DFT results

CaSrSb (space group #139) by MACE-MPA-0+D3(BJ) (machine-learned potential) => shear modulus (Hill average) 25.46 GPa, Young's modulus (Hill average) 61.58 GPa, elastic constant C11 63.54 GPa, elastic constant C12 21.24 GPa, elastic constant C13 16.01 GPa, elastic constant C33 85.80 GPa
TiSiO4 (space group #13) by PET-OMat-S (machine-learned potential) => shear modulus (Hill average) 112.9 GPa, Young's modulus (Hill average) 293.6 GPa, Poisson's ratio (Hill average) 0.300, longitudinal speed of sound in a polycrystal 9.669 km/s, transverse speed of sound in a polycrystal 5.166 km/s, elastic Debye temperature 821.3 K
AlNbW2 (space group #131) by PET-OMAD-S (machine-learned potential) => shear modulus (Hill average) 103.6 GPa, Young's modulus (Hill average) 267.0 GPa, elastic constant C11 405.0 GPa, elastic constant C12 113.3 GPa, elastic constant C13 118.3 GPa, elastic constant C33 381.9 GPa
Rb3CsH4Se4 (space group #1) by MACE-MPA-0 (machine-learned potential) (remark: doubtful: it relaxed to a cell whose proportions differ from the given one's by over 8%) => shear modulus (Hill average) 5.27 GPa, Young's modulus (Hill average) 13.98 GPa, highest zone-centre vibration of the computed cell 2286 cm⁻¹, energy of mixing from CsHSe and RbHSe in the P-1 structure 3.112 meV/atom, Poisson's ratio (Hill average) 0.327, longitudinal speed of sound in a polycrystal 2.523 km/s
MnPd5 (space group P-62m) by PET-OMat-S (machine-learned potential) (remark: not the ground state) => shear modulus (Hill average) 49.64 GPa, Young's modulus (Hill average) 134.5 GPa, elastic constant C11 225.9 GPa, elastic constant C12 134.5 GPa, elastic constant C13 104.7 GPa, elastic constant C33 248.5 GPa
Zn4SSeTe2 (space group I-42m) by PET-OMAD-S (machine-learned potential) => shear modulus (Hill average) 26.76 GPa, Young's modulus (Hill average) 69.39 GPa, elastic constant C11 79.69 GPa, elastic constant C12 47.99 GPa, elastic constant C13 43.78 GPa, elastic constant C33 81.09 GPa
AlTi3Zr2 (space group #166) by SevenNet-0 (machine-learned potential) => shear modulus (Hill average) 14.33 GPa, Young's modulus (Hill average) 40.97 GPa, elastic constant C11 117.2 GPa, elastic constant C12 96.04 GPa, elastic constant C13 84.56 GPa, elastic constant C33 116.4 GPa
BiLuSr2O6 (space group #225) by SevenNet-l3i5+D3(BJ) (machine-learned potential) (remark: doubtful: the cell is unstable against strain in DFT) => shear modulus (Hill average) 69.29 GPa, Young's modulus (Hill average) 176.9 GPa, elastic constant C11 264.2 GPa, elastic constant C12 65.46 GPa, elastic constant C44 54.25 GPa, Poisson's ratio (Hill average) 0.276
InRu3Sc2 (space group #65) by PET-MAD-S 1.6 (machine-learned potential) => shear modulus (Hill average) 67.90 GPa, Young's modulus (Hill average) 176.8 GPa, Poisson's ratio (Hill average) 0.301, longitudinal speed of sound in a polycrystal 5.266 km/s, transverse speed of sound in a polycrystal 2.807 km/s, elastic Debye temperature 368.1 K
GaAlIn2SbAs3 (space group #8) by PET-OMat-S (machine-learned potential) => shear modulus (Hill average) 28.21 GPa, Young's modulus (Hill average) 71.40 GPa, highest zone-centre vibration of the computed cell 333.0 cm⁻¹, energy of mixing from In2Al2SbAs3 and In2Ga2SbAs3 in the Cm structure 8.892 meV/atom, Poisson's ratio (Hill average) 0.265, Vickers hardness (empirical estimate) 4.260 GPa
Co2CaO6 (space group #162) by MACE-MPA-0 (machine-learned potential) (remark: doubtful: it relaxed to a cell whose proportions differ from the given one's by over 8%) => shear modulus (Hill average) 36.72 GPa, Young's modulus (Hill average) 98.13 GPa, elastic constant C11 172.7 GPa, elastic constant C12 95.52 GPa, elastic constant C13 61.60 GPa, elastic constant C33 133.9 GPa
SnCaSe2 (space group #166) by PET-OMAD-S (machine-learned potential) => shear modulus (Hill average) 28.40 GPa, Young's modulus (Hill average) 71.92 GPa, elastic constant C11 83.62 GPa, elastic constant C12 26.74 GPa, elastic constant C13 40.28 GPa, elastic constant C33 80.52 GPa
CsLiZn2P2 (space group P-3m1) by PET-OMat-S (machine-learned potential) => shear modulus (Hill average) 20.89 GPa, Young's modulus (Hill average) 53.10 GPa, elastic constant C11 86.08 GPa, elastic constant C12 22.20 GPa, elastic constant C13 24.17 GPa, elastic constant C33 47.56 GPa
InGa2BAsP3 (space group Cm) by PET-OMat-S (machine-learned potential) => shear modulus (Hill average) 43.71 GPa, Young's modulus (Hill average) 109.6 GPa, highest zone-centre vibration of the computed cell 599.5 cm⁻¹, energy of mixing from InGa2BAs4 and InGa2BP4 in the Cm structure 34.62 meV/atom, Poisson's ratio (Hill average) 0.254, Vickers hardness (empirical estimate) 6.600 GPa
Sb2S2Te (space group #166) by rev-vdW-DF2 => shear modulus (Hill average) 22.37 GPa, Young's modulus (Hill average) 55.44 GPa, elastic constant C11 82.52 GPa, elastic constant C12 28.55 GPa, elastic constant C13 20.95 GPa
Co5MnAs (space group #123) by MACE-MPA-0 (machine-learned potential) => shear modulus (Hill average) 67.16 GPa, Young's modulus (Hill average) 175.6 GPa, elastic constant C11 211.1 GPa, elastic constant C12 102.5 GPa, elastic constant C13 137.1 GPa, elastic constant C33 194.4 GPa